Calculated properties

With DFT-PBEsol, we obtain for tetragonal Sc2InN3 in P4/mmm (+4.5% strain along [001], no Poisson relaxation) a total energy per atom referenced to zero strain of 20.60 meV/atom and an applied uniaxial stress (σ > 0 for tension) of 11.44 GPa. Calculations on monoclinic LuTaO4 in P2/c ((001)-plane biaxial strain: -1.5%) with DFT-PBE (remark: doubtful) yield a total energy per atom referenced to zero strain of 4.839 meV/atom. With PET-OMat-S (machine-learned potential), we obtain for GeSi5 in P3m1 (+2.25% biaxial strain in the (0001) plane, other dimensions held) a total energy per atom referenced to zero strain of 13.25 meV/atom and an average in-plane stress (tensile positive) of 4.282 GPa. With PET-MAD-S 1.6 (machine-learned potential), we obtain for alpha-Si3N4 in P31c (+0.8% strain applied along the [11-20] axis) a total energy per atom referenced to zero strain of 0.719 meV/atom and an applied uniaxial stress (σ > 0 for tension) of 2.742 GPa. With WC, we obtain for tetragonal Cs5Sr2As3 in I4/mmm ((100)-plane biaxial strain: +0.75%) a total energy per atom referenced to zero strain of 0.383 meV/atom and an average in-plane stress (tensile positive) of 0.200 GPa. With PET-OMat-S+D3(BJ) (machine-learned potential), we obtain for orthorhombic ZrTiO4 in Pmn21 ((010)-plane biaxial strain: +0.8%) a total energy per atom referenced to zero strain of 1.352 meV/atom and an average in-plane stress (tensile positive) of 1.367 GPa. Calculations on rhombohedral Mn3Co2O5 in R-3m ((11-20)-plane biaxial strain: -0.75%) with CHGNet 0.3.0 (machine-learned potential) yield a total energy per atom referenced to zero strain of 0.571 meV/atom and an average in-plane stress (tensile positive) of -1.064 GPa. Calculations on MgZnSe2 in P3m1 (-0.8% biaxial strain in the (0001) plane) with DFT-PBEsol yield a total energy per atom referenced to zero strain of 1.049 meV/atom and an average in-plane stress (tensile positive) of -0.804 GPa. Calculations on monoclinic In2GeHfO7 in Cm ((001)-plane biaxial strain: -3%) with DFT-PBE yield a total energy per atom referenced to zero strain of 15.58 meV/atom and an average in-plane stress (tensile positive) of -5.668 GPa. Calculations on rhombohedral Ge3Si7 in R3m (+2% biaxial strain parallel to (0001), zero out-of-plane strain) with Tersoff (force field) yield a total energy per atom referenced to zero strain of 11.37 meV/atom and an average in-plane stress (tensile positive) of 4.191 GPa. With PET-MAD-S 1.6 (machine-learned potential), we obtain for rocksalt RbF ((110)-plane biaxial strain: -1%) a total energy per atom referenced to zero strain of 0.818 meV/atom and an average in-plane stress (tensile positive) of -0.561 GPa. Calculations on monoclinic In4Al2As5Sb in Cm ((100)-plane biaxial strain: +2%) with DFT-r2SCAN yield a total energy per atom referenced to zero strain of 8.207 meV/atom and an average in-plane stress (tensile positive) of 2.347 GPa. With DFT-PBEsol, we obtain for a freestanding sheet of GaSe (biaxially strained in plane by +4%) a total energy per atom referenced to zero strain of 24.90 meV/atom and an average in-plane stress (tensile positive) of 3.127 N/m. Calculations on orthorhombic Ga2AlPAs2 in Imm2 (+1% biaxial strain parallel to (001), zero out-of-plane strain) with GFN1-xTB (tight binding) yield a total energy per atom referenced to zero strain of 1.891 meV/atom and an average in-plane stress (tensile positive) of 1.296 GPa. With DFT-PBEsol, we obtain for orthorhombic Mg14SnSb in Amm2 ((001)-plane biaxial strain: -1.2%) (remark: doubtful) a total energy per atom referenced to zero strain of 1.993 meV/atom. Calculations on α-cristobalite SiO2 (+2% strain applied along the [110] axis) with DFT-PBE (remark: doubtful: the reference from which the result counts may be unsound) yield a total energy per atom referenced to zero strain of 0.999 meV/atom and an applied uniaxial stress (σ > 0 for tension) of 1.071 GPa.